DFT results

HSE06 on r2SCAN+rVV10 geometries predicts that monoclinic (P21/c) ZrO2 with Sn on 6.25% of the cation sites (clamped to the polar phase's (001) plane at +2% biaxial strain, in its own lowest orientation, one quasi-random Zr30Sn2O64 cell) (remark: not checked against measurements) has a highest occupied state relative to that of the polar Pca2_1 film (anion alignment) of 0.05 eV and a conduction-band-minimum shift from the polar Pca21 film's value, anion-aligned of -0.18 eV.

HSE06 on r2SCAN+rVV10 geometries predicts that non-polar orthorhombic (Pbcn) Hf0.5Zr0.5O2 with Al on 6.25% of the cation sites and Ta on 6.25% of the cation sites (clamped to the polar phase's (001) plane at -2% biaxial strain, in its own lowest orientation, one quasi-random Hf14Zr14Al2Ta2O64 cell) (remark: not checked against measurements) has a highest occupied state relative to that of the polar Pca2_1 film (anion alignment) of -0.36 eV and a conduction-band-minimum shift from the polar Pca21 film's value, anion-aligned of 0.03 eV.

HSE06 on r2SCAN+rVV10 geometries gives Ba-doped tetragonal (P42/nmc) HfO2 with Ba on 6.25% of cation sites and compensating vacancies on 3.12% of O sites (coherent with the (001) plane of the polar phase at 0% biaxial strain, in its own most stable orientation, one SQS supercell (Hf30Ba2O62)) (remark: not checked against measurements; the tetragonal cell is distorted, and is tetragonal only on average) a highest occupied state relative to that of the polar Pca2_1 film (anion alignment) of -0.08 eV and a conduction-band-minimum shift from the polar Pca21 film's value, anion-aligned of 0.33 eV.

HSE06 on r2SCAN+rVV10 geometries predicts that antipolar orthorhombic (Pbca) HfO2 with Be on 3.12% of the cation sites and compensating vacancies on 1.56% of the O sites (clamped to the polar phase's (001) plane at -2% biaxial strain, in its own lowest orientation, one quasi-random Hf31BeO63 cell) (remark: not checked against measurements) has a highest occupied state relative to that of the polar Pca2_1 film (anion alignment) of -0.10 eV and a conduction-band-minimum shift from the polar Pca21 film's value, anion-aligned of -0.19 eV.

HSE06 on r2SCAN+rVV10 geometries predicts that Hf0.5Zr0.5O2 + 12.5 at.% Ga (cation basis), orthorhombic Pbca, antipolar, with 3.12% of O sites empty to balance the dopant charge (coherent with the (001) plane of the polar phase at 0% biaxial strain, in its own most stable orientation, one SQS supercell (Hf14Zr14Ga4O62)) (remark: not checked against measurements) has a highest occupied state relative to that of the polar Pca2_1 film (anion alignment) of 0.00 eV and a conduction-band-minimum shift from the polar Pca21 film's value, anion-aligned of 0.01 eV.

HSE06 on r2SCAN+rVV10 geometries gives Ca-doped tetragonal (P42/nmc) ZrO2 with Ca on 6.25% of cation sites and compensating vacancies on 3.12% of O sites (coherent with the (111) plane of the polar phase at 0% biaxial strain, in its own most stable orientation, one SQS supercell (Zr30Ca2O62)) (remark: not checked against measurements; the polar phase is strongly distorted) a highest occupied state relative to that of the polar Pca2_1 film (anion alignment) of -0.11 eV and a conduction-band-minimum shift from the polar Pca21 film's value, anion-aligned of 0.12 eV.

HSE06 on r2SCAN+rVV10 geometries predicts that polar orthorhombic ZrO2 (space group 29) with cation-site Gd at 12.5% and compensating O vacancies on 3.12% of the O sublattice (coherent with the (001) plane of the polar phase at +2% biaxial strain, in its own most stable orientation, one SQS supercell (Zr28Gd4O62)) (remark: not checked against measurements; a more distorted form of the stress-free polar phase is lower; 4f levels left out) has a highest occupied state relative to that of the polar Pca2_1 film (anion alignment) of -0.02 eV and a conduction-band-minimum shift from the polar Pca21 film's value, anion-aligned of 0.04 eV.

HSE06 on r2SCAN+rVV10 geometries predicts that t-phase Hf0.5Zr0.5O2 (space group P42/nmc) (coherent with the (011) plane of the polar phase at +1% biaxial strain, in its own most stable orientation, one SQS supercell (Hf16Zr16O64)) (remark: not checked against measurements) has a highest occupied state relative to that of the polar Pca2_1 film (anion alignment) of -0.09 eV and a conduction-band-minimum shift from the polar Pca21 film's value, anion-aligned of 0.21 eV.